Simulation summary

Task: estimate the DFT (PBEsol) result for the Ti5TaIn4 (101) surface in P4/mmm, tetragonal (11.7 Å film).
Answer: DOS within ~0.2 eV of EF 1.120 states/eV per atom

Q: What does DFT (PBEsol) give for the Y2ZnSn (010) surface in P2_1/m, monoclinic (8.4 Å film)?
A: The DOS within ~0.2 eV of EF is 0.996 states/eV per atom.

Q: What does DFT-LDA give for Pd3Zn2Al2 in R-3m, rhombohedral?
A: The DOS within ~0.2 eV of EF is 0.260 states/eV per atom.

Q: What does r2SCAN meta-GGA give for Cu4In in Imma, orthorhombic?
A: The DOS within ~0.2 eV of EF is 0.292 states/eV per atom.